Simulation summary

wurtzite ZnO [P63mc], vanadium (V, which isn't a vacancy) on Zn's site, charge +2, spin 1/2, about Cs symmetry, nucleus: Zn with 4 O at 1.93 to 2.11 Å, 3.27 Å from the atom with the most spin, mean of 2 alike / HSE06 (remark: the isotropic part lacks core polarization) / isotropic hyperfine coupling constant of ⁶⁷Zn: 3.83 MHz / ⁶⁷Zn anisotropic hyperfine constant b (A∥ = a + 2b): 0.33 MHz